When a neutral Li interstitial (Li_i) in cubic Ca6PtO8 in #225 (30-atom host supercell) is calculated with DFT-HSE06, the calculated gap between filled and empty levels is 1.973 eV, the net spin moment of the cell is 1 μB and the largest spin moment on one atom is 0.451 μB. When the (001) surface of Sc3SeS2 in Immm (16.7 Å film) is calculated with optB86b-vdW, the calculated band gap is 0.00 eV. When a free-standing 2D crystal of rhombohedral NbS2H in #160 (3 ML) is calculated with DFT (LDA), the calculated smallest direct gap is 1.880 eV. When Cd substituting for Zn (Cd_Zn) (site 1 of 4) in tetragonal Ir2AgZn9 in #123 (1 out of 36) is calculated with DFT-PBEsol, the density of states within about 0.4 eV of the Fermi level is 0.296 states/eV per atom. When Cl substituting for As (Cl_As) in tetragonal magnesium germanium arsenide in #122 (1 out of 16) is calculated with DFT (LDA), the net spin moment of the cell is 0.008 μB and the largest spin moment on one atom is 0.001 μB. When Y substituting for Mo in MoP in P3m1 (1 in 18) is calculated with HISS, the density of states within about 0.4 eV of the Fermi level is 0.318 states/eV per atom. When tetragonal LiAgMoO4 in #82 is calculated with DFT-PBEsol, the lowest optical phonon at the zone centre (negative if imaginary) is 67.40 cm⁻¹. When the (0001) surface of Cu3In2 in P-3m1 (10.8 Å film) is calculated with DFT-HSE06, the work function is 4.03 eV. When the (10-10) surface of hexagonal cesium manganese bromide in #194 (t_film = 19.6 Å) is calculated with HISS (remark: not the ground state), the calculated band gap is 4.81 eV. We ran DFT-r2SCAN on orthorhombic V2WFe4Ga in #47 (remark: doubtful) and found that its density of states within about 0.4 eV of the Fermi level is 0.824 states/eV per atom, its spin polarisation near the Fermi level is 5.66 %, its shear modulus (Hill average) is 74.76 GPa, its Young's modulus (Hill average) is 192.3 GPa, its largest spin moment on one atom is 2.580 μB and its Poisson's ratio (Hill average) is 0.286. We ran DFT-HSE06 on the (11-20) surface of Ge4S2SeTe in R3m (5.9 Å film) and found that its electron affinity is 4.04 eV. When the (10-10) surface of trigonal Fe5Sn in #164 (t_film = 3.5 Å) is calculated with DFT-PBEsol, the density of states within about 0.2 eV of the Fermi level is 0.813 states/eV per atom and the largest spin moment on one atom is 2.759 μB. We ran DFT-HSE06 on Tl2InTiCl6 in R-3 (remark: doubtful: the cell's symmetry or starting geometry may have kept it from a lower structure) and found that its calculated widest gap near the Fermi level is 2.483 eV and its calculated gap between filled and empty levels is 2.483 eV. We ran DFT-r2SCAN on the (110) surface of tetragonal ordered FeGa0.2Al0.8 in #123 (t_film = 8.1 Å) (remark: doubtful) and found that its work function is 4.67 eV. We ran DFT-PBEsol on the (10-10) surface of Sc3IrGa5 in P-62m (17.1 Å film) and found that its calculated band gap is 0.00 eV. When the (100) surface of tetragonal YMn2B2 in #139 (t_film = 6.9 Å) is calculated with PBEsol+DMFT, the largest lasting moment of a d shell in the paramagnet is 3.061 μB and the largest instantaneous moment of a d shell is 3.317 μB. When Sb substituting for Se (Sb_Se) (next to 3 Zr) in trigonal ZrPtSe2Te2 in #156 (1 out of 8) is calculated with mBEEF (remark: doubtful: it includes the strain energy of another functional's geometry), the substitution energy is 2.05 eV. When the (100) surface of tetragonal Ca2Sc2Sb2P in #139 (t_film = 4.8 Å) is calculated with DFT-HSE06, the work function is 2.86 eV. We ran DFT-PBEsol on the (001) surface of Y2Hf2N3 in C2/m (10.9 Å film) and found that its surface energy is 1.88 J/m2. We ran MS1 on the (010) surface of orthorhombic ordered CdS0.5Te0.5 in #26 (t_film = 22.5 Å) and found that its ionization energy is 5.27 eV. We ran PET-OMat-S (machine-learned potential) on orthorhombic MnPt5 in #65 (remark: without LO-TO splitting) and found that its highest zone-center phonon frequency is 199 cm-1. We ran DFT (LDA) on the (110) surface of orthorhombic Ca2NiCuSn4 in #38 (t_film = 7.8 Å) and found that its work function is 4.07 eV. We ran DFT-PBEsol on the (11-20) surface of hexagonal ordered Ba0.5Ca0.5S in #194 (t_film = 6.2 Å) and found that its electron affinity is 1.91 eV. We ran DFT-PBEsol on the (001) surface of Mn6Co5Ni in Immm (12.0 Å film) and found that its work function is 4.76 eV. When rhombohedral CuAgRhI6 in #146 is calculated with r2SCAN+SOC, the density of states within about 0.4 eV of the Fermi level is 0.711 states/eV per atom. When monoclinic Cu4ZnAl in #12 is calculated with DFT-r2SCAN, the lattice constant a is 8.288 Å, the lattice constant b is 3.474 Å and the lattice constant c is 5.365 Å. When the (11-20) surface of rhombohedral Zr3N2 in #160 (t_film = 4.8 Å) is calculated with DFT (LDA), the density of states within about 0.2 eV of the Fermi level is 0.846 states/eV per atom. When a neutral In vacancy (site 2 of 2) in CdIn2Se4 in I-42m (28-atom cell, from the pure elements) is calculated with PET-OMat-S (machine-learned potential), the formation energy is 3.49 eV. When rhombohedral VMo6 in #166 is calculated with HSE12s, the density of states within about 0.2 eV of the Fermi level is 0.406 states/eV per atom. We ran DFT-HSE06 on the (010) surface of monoclinic Cd3HgSeTe3 in #8 (t_film = 11.3 Å) and found that its surface energy is 0.20 J/m2. We ran HISS on LaRh2P2 in I4/mmm and found that its density of states within about 0.2 eV of the Fermi level is 0.264 states/eV per atom. We ran DFT-r2SCAN on the (110) surface of orthorhombic bismuth trifluoride in #63 (t_film = 13.7 Å) and found that its ionization energy is 7.76 eV.